Computed values

When Th4Sb3 [I-43d] is calculated with r²SCAN+rVV10, the mean atomic volume is 30.5 Å^3/atom.